First-principles data

At the transition-state theory on optB88-vdW//r2SCAN+rVV10 level, chlorotrimethylsilane adsorbed on amorphous HfO2 with 6.7 OH/nm² (supercell area 1.19 nm², p_gas = 10 Pa) (remark: not checked against measurements; one patch of a glass that a learned potential made) shows a log10(θ) at adsorption-desorption equilibrium for the intact molecule, 250 °C, reactions ignored of -4.0.
At the HSE06 (relaxed in HSE06) level, amorphous indium gallium zinc oxide (In:Ga:Zn = 5:1:3 in atomic ratio) with interstitial fluorine (fluoride site in the -1 state, F–cation distances 2.00 Å (Zn), 2.24 Å (In), 2.57 Å (In), EF at the CB edge, vs. ½F2) (remark: a learned potential made the glass; not checked against measurements; one site in one model) shows an energy of formation for charge state -1 of -2.47 eV.
According to PBEsol (partly with r2SCAN force constants) + T-matrix and Boltzmann transport, a vacancy on the In sublattice of indium gallium zinc oxide (R3m) (ordered cell, q = -3, no phonon-electron scattering, n_def = 1e20 cm⁻³, isotropic average) (remark: the same calculation in r2SCAN missed its lab check on dopants that give free carriers; the defect's scattering is probably a little low; the real, disordered material conducts heat much less well; probably a little high, from the phonon mesh; a lower structure may have been missed; this charge state may not be the stable one) has a κL reduction at 300 K of 33 % and a 1/κ_defective − 1/κ_pristine at 300 K of 21 m K/kW.
At the r2SCAN+rVV10//rev-vdW-DF2 level, the bond-breaking step that turns adsorbed CH3N(CH2)CHCHNCH3 into adsorbed CH3N(CH)CHCHNCH3 plus hydrogen adatom on Co/Si-terminated CoSi(100) (remark: the same calculation in rev-vdW-DF2 missed its lab check; the slab's lower magnetic state isn't used) shows an intrinsic activation energy of the surface step, from the adsorbed reactant of 0.62 eV.
At the transition-state theory on optB88-vdW//r2SCAN+rVV10 level, the reaction [C6H4N3]H* + HfCl4 → [C6H4N3]HfCl3* + HCl at a full inhibitor layer of benzotriazole (bound by benzotriazole → C6H5N3*; 2.0 per nm²) on bare W(110) (1.48 nm² cell, gas at 10 Pa) (remark: not checked against measurements; an unconfirmed saddle; with estimated vibrations) shows a log10(r_net / s⁻¹) per site at 150 °C, competing reactions neglected of -5.9, a log10(r_net / s⁻¹) per site at 250 °C, competing reactions neglected of -3.7 and a log10(r_net / s⁻¹) per site at 350 °C, competing reactions neglected of -3.3.
At the r2SCAN meta-GGA level, the Σ5 (310)[001] symmetric tilt coincidence-site-lattice boundary in CsCl-type RuAl with Co occupying the Ru site (substitutional at a Ru site 1.7 Å from the GB plane, one solute per 0.84 nm²) (remark: not checked against measurements) shows a segregation energy from substitutional solution in the RuAl bulk (negative when the solute is bound) of 0.03 eV.
At the r2SCAN+rVV10 level, N2O adsorbed on Si(111) with monolayer CH3 termination of the top Si atoms (coverage 0.87 per nm², reacted: CH3N2O (with CH3 from the surface, on Si)) (remark: not checked against measurements; other products may be lower) shows a reaction energy for chemisorption from the gas, with reaction at the surface (negative = exothermic) of -0.43 eV.
At the HSE06 on r2SCAN+rVV10 geometries level, Zn-Hf co-doped wurtzite GaN with 16.7% Zn and 16.7% Hf on the cation sites (stress-free, Ga32Zn8Hf8N48 SQS supercell, one configuration) (remark: this method missed its lab check) shows a computed Eg (counting any defect levels) of 2.54 eV.
According to r2SCAN meta-GGA, Mg at an interstitial site in cubic diamond (carbon) (remark: a lower state may be missing) has a number of unpaired electrons per defect of charge +2 of 0.0, a number of unpaired electrons per defect of charge +1 of 1, a number of unpaired electrons per defect of charge 0 of 0.0 and a Mg local moment for q = +1 (PAW sphere) of 0.03 μB.
At the r2SCAN-D4//ωB97X-D3(BJ) level, the gas-phase ion-pair formation e⁻ + Mg(OH)(OiPr) → Mg(OH)⁻ + OiPr⁺ (rearranged) + e⁻ (remark: not checked against measurements) shows an Eth (thermochemical, 0 K) of 8.52 eV.
According to HSE06 on r2SCAN+rVV10 geometries, wurtzite Al0.75Sc0.25N alloyed with B at 8.33% of the cation sites ((0001) film, +2% biaxial strain, Al32Sc12B4N48 SQS cell, homogeneous polarization switching via the h-BN-like structure) (remark: not checked against measurements) has an energy barrier for polarization reversal of 144.4 meV per formula unit.
According to ωB97X-D3(BJ), the transition state of the gas-phase ligand exchange MoCl5 + Si2H6 → MoHCl4 + SiH3SiH2Cl (doublet path) has an abs(ν_imag) of 136 cm^-1, a Mo–Si distance for the extra bond between the two reactants of 3.07 Å, a Mayer bond order of the additional Mo–Si bond between the two reactants of 0.26, a sum of Hirshfeld atomic charges Σq over the fragment from reactant 1 of -0.01 e and a fragment spin population of reactant 1 of 1.01.